When D022 niobium trialuminide(1 0 0) surface (I4/mmm, #139) (5.7 Å film) is calculated with PBEsol, the specific surface energy is 2.2 J m-2.
When hexagonal close-packed elemental magnesium(0001) surface (10.3 Å film) is calculated with PBE (remark: doubtful: it includes the strain energy of another functional's geometry), the specific surface energy is 0.5 J m-2. Experiment gives Mg (P63/mmc) a mean surface energy of 0.79 J/m².
When CoNiCu₂Al₆(112̄0) surface (P3m1, #156) (6.1 Å film) is calculated with LDA (remark: doubtful: it includes the strain energy of another functional's geometry), the specific surface energy is 1.8 J m-2.
We ran PBEsol on HfWO₄(1 0 0) surface (Cmmm, #65) (13.5 Å film) and found that its specific surface energy is 1.0 J m-2.